Simulation summary

rutile TiO$_{2}$ (P4$_{2}$/mnm, #136), ($\mathrm{Al_{Ti}}$ + $\mathrm{Ga_{Ti}}$) complex, charge -1, spin 1/2, about C1 symmetry, nucleus: Ti with 6 O at 1.82 to 2.19 Å, 2.19 Å from the atom with the most spin
functional: DFT-HSE06
remark: this charge is never the stable one
principal ⁴⁷Ti hyperfine value (smallest in size): 2.14 MHz
principal ⁴⁷Ti hyperfine value (middle in size): 2.44 MHz
principal ⁴⁷Ti hyperfine value (largest in size): 2.70 MHz
core-polarization part of the isotropic ⁴⁷Ti hyperfine coupling: -0.79 MHz

MgO, ($\mathrm{Ga_{Mg}}$ + $\mathrm{Ti_{Mg}}$) complex, charge 0, spin 1/2, about C2v symmetry, nucleus: Ti with 6 O at 2.05 to 2.34 Å, part of the defect and with the most spin
functional: DFT-HSE06
remark: transition-metal guests' couplings missed their lab check; this charge is never the stable one; much of the isotropic part may be the PAW potential's error; the orbital term is left out, and may be large
principal ⁴⁷Ti hyperfine value (smallest in size): 17.1 MHz
principal ⁴⁷Ti hyperfine value (middle in size): 23.1 MHz
principal ⁴⁷Ti hyperfine value (largest in size): 66.0 MHz
core-polarization part of the isotropic ⁴⁷Ti hyperfine coupling: 62.2 MHz

AlN, ($\mathrm{S_{N}}$ + $\mathrm{Ti_{Al}}$) complex, charge +1, spin 1/2, about Cs symmetry, nucleus: Ti with 4 N at 1.91 to 2.38 Å and 1 S at 2.36 Å, part of the defect and with the most spin
functional: DFT-HSE06
remark: transition-metal guests' couplings missed their lab check; much of the isotropic part may be the PAW potential's error; the orbital term is left out, and may be large
principal ⁴⁷Ti hyperfine value (smallest in size): 23.6 MHz
principal ⁴⁷Ti hyperfine value (middle in size): 24.1 MHz
principal ⁴⁷Ti hyperfine value (largest in size): 67.7 MHz
core-polarization part of the isotropic ⁴⁷Ti hyperfine coupling: 51.0 MHz